Simulation summary

Q: What does PBE+D3 give for Sn4CuAu3 [P-3m1] (-2% biaxial strain in the (0001) plane) (remark: doubtful: it includes the strain energy of another functional's geometry)?
A: The energy relative to the unstrained structure is -3.712 meV/atom.

Q: What does r2SCAN+rVV10 give for CrMnSb2 [P-3m1]?
A: The DOS near EF (about ±0.2 eV) is 0.410 states/eV per atom, the Fermi-surface average of vF is 5.713 10⁵ m/s, the spin polarisation of the electronic states near the Fermi level is 24.91 % and the highest spin moment of any atom is 3.688 μ_B.

Task: estimate the PET-OMAD-S (machine-learned potential) result for InGa3Tl2P6 [P-4m2].
Answer: volume per atom 23.2 Å^3/atom

Q: What does DFT (LDA) give for MnFeNi6 [P4/mmm] (-0.8% biaxial strain in the (001) plane)?
A: The lattice strain Δd/d0 of the (001) planes is 0.906 %.

Task: estimate the B3LYP result for Hf2ZrTiO8 [Pm].
Answer: theoretical Eg (direct) 4.895 eV

Task: estimate the DFT-r2SCAN result for AuTe2I [Pmma] (+3% shear strain between [010] and [100]).
Answer: average nearest-neighbor distance ⟨dNN⟩ 2.887 Å, minimum distance from Au to its nearest neighbors 2.707 Å and maximum first-shell Au–neighbour separation r_max 2.718 Å

Task: estimate the DFT-PBEsol result for LiBiZr2O6 [C2/m] (remark: doubtful).
Answer: me* 0.78 mₑ

Q: What does DFT-PBEsol give for IrCo6 [Cmcm]?
A: The mass density is 11.04 g/cm^3, the average nearest-neighbor distance ⟨dNN⟩ is 2.328 Å, the cell length a is 7.142 Å, the unit-cell edge length b is 5.746 Å, the c lattice constant is 8.004 Å and the average Ir-site bond length (10 nearest neighbors) is 2.442 Å.

Q: What does r2SCAN+rVV10 give for TiPBr [P-6m2] (+1.5% biaxial strain in the (0001) plane)?
A: The energy relative to the unstrained structure is 4.570 meV/atom and the mean in-plane stress (negative in compression) is 2.244 GPa.

Q: What does GW (G₀W₀@PBE) give for half-Heusler TiPtSn?
A: The theoretical Eg (direct) is 1.774 eV.

Task: estimate the MACE-MPA-0+D3(BJ) (machine-learned potential) result for YSc2N3 [P-3m1] (remark: without LO-TO splitting).
Answer: top zone-centre optical mode 645 cm^-1

Task: estimate the PBE+D3 result for KInCu2O4 [Amm2].
Answer: volume per atom 13.4 Å^3/atom